Q: What does HSE06 ΔSCF on r2SCAN+rVV10 geometries give for an N atom (in a molecule with no bond to the surface; bonded to 2 H and C; accepting an H bond from O) of intact adsorbed (3-aminopropyl)triethoxysilane on amorphous SiO2 with 4.1 OH per nm² (coverage 0.69 per nm²) (remark: its lab check passed, but had no case like this; one small patch, and a learned potential made the glass; the surface is metastable, as it has a lower form)?
A: The N 1s BE (vs. E_vac of the adsorbate-free surface, one-point calibration to experiment) is 405.10 eV.

Q: What does HSE06 ΔSCF on r2SCAN+rVV10 geometries give for a surface N atom (bonded to 4 Al; 0.1 Å below the adsorbate-free surface's top heavy atom) beside reacted CF2 (split into CF (on Al and N) and F (on Al)) on bare AlN(10-10) (coverage 1.08 per nm²) (remark: its lab check passed, but had no case like this; other products may be lower)?
A: The N 1s BE (vs. E_vac of the adsorbate-free surface, one-point calibration to experiment) is 401.08 eV and the N 1s chemical shift referenced to the substrate's own N 1s line is -0.04 eV.

Q: What does HSE06 ΔSCF on r2SCAN+rVV10 geometries give for an N atom (in Cl3H3MoN2; bonded to 2 H and N; accepting an H bond from N, donating an H bond to Cl) of the adsorbed product of the step N-MoCl4* + N2H4 → N-MoCl3(NHNH2)* + HCl (earlier: MoCl5 binds at N-H and loses Cl as HCl) on β-Si3N4(0001) with 6.0 NH2 and 6.0 NH per nm² (coverage 0.67 per nm²) (remark: its lab check passed, but had no case like this; the product may have lower forms)?
A: The N 1s BE (vs. E_vac of the adsorbate-free surface, one-point calibration to experiment) is 403.32 eV and the N 1s chemical shift referenced to the substrate's own N 1s line is 2.89 eV.

Task: estimate the RPBE ΔSCF on r2SCAN+rVV10 geometries result for an N atom (in C2H6N; bonded to 2 C, and to 2 Ru of the surface) of the adsorbed product of the step Ta(NMe2)5 → Ta(NMe2)4* + NMe2* on clean Ru(0001) (coverage 0.99 per nm²) (remark: its lab check passed, but had no case like this; the product may have lower forms).
Answer: nitrogen 1s electron binding energy below the Fermi level after calibration against a single experimental peak 398.62 eV

Q: What does r2SCAN ΔSCF on r2SCAN+rVV10 geometries give for an N atom (in C4H11HfN2; bonded to 2 C and Hf, and to Hf of the surface; N-C 1.47 to 1.48 Å, N-Hf 2.16 Å, N-surface Hf 2.55 Å) of the adsorbed product of the step O-Hf(NMe2)3* → O-Hf(NMe2)(NMeCH2)* + HNMe2 (earlier: Hf(NMe2)4 binds at O-H and loses NMe2 as HNMe2) on hydroxylated monoclinic HfO2(-111), with 2.3 terminal OH and 2.3 bridging OH per nm² (coverage 0.76 per nm²) (remark: its lab check passed, but had no case like this; the product may have lower forms)?
A: The N 1s BE (vs. E_vac of the adsorbate-free surface, one-point calibration to experiment) is 403.34 eV.

Task: estimate the PBEsol ΔSCF on r2SCAN+rVV10 geometries result for an N atom (bonded to 2 C and Sn; one of 2 alike) of intact adsorbed Sn(NMe2)4 on clean RuAl(110) surface (coverage 1.00 per nm²) (remark: its lab check passed, but had no case like this; partly dissociated, with a bond stretched by over 18%; at best metastable, as a reacted form is lower).
Answer: nitrogen 1s electron binding energy below the Fermi level after calibration against a single experimental peak 397.92 eV

Q: What does PBEsol ΔSCF on r2SCAN+rVV10 geometries give for an N atom (in H9NSi3; bonded to 3 Si, and to Ti of the surface) of reacted trisilylamine (rearranged) on clean TiN(100) surface (coverage 0.86 per nm²) (remark: its lab check passed, but had no case like this; other products may be lower)?
A: The nitrogen 1s electron binding energy below the Fermi level after calibration against a single experimental peak is 398.24 eV and the N 1s chemical shift referenced to the substrate's own N 1s line is 0.81 eV.

Q: What does r2SCAN ΔSCF on r2SCAN+rVV10 geometries give for an N atom (bonded to 2 C and Ti) of intact adsorbed Ti(NMe2)4 on bare Mo(110) (coverage 0.89 per nm²) (remark: its lab check passed, but had no case like this; the hole is probably overscreened in this small cell; a charge-transfer final state, so the main line may lie higher)?
A: The nitrogen 1s electron binding energy below the Fermi level after calibration against a single experimental peak is 398.02 eV.